NiHf2O5 [P-1] by r2SCAN+U => V/N 11.7 Å³/atom
LiMnSb [P4/nmm] by r2SCAN+rVV10 => V/N 20.6 Å³/atom